{"formula": "Y₆BiAs₂Te₃", "sg": "C2/m", "xc": "r²SCAN+rVV10", "permittivity at 633 nm (ε1)": 5.7, "permittivity at 633 nm (ε2)": 5.4}
{"formula": "YPd9Au2", "sg": "P4/mmm", "xc": "r²SCAN", "permittivity at 633 nm (ε1)": -8.3, "permittivity at 633 nm (ε2)": 16}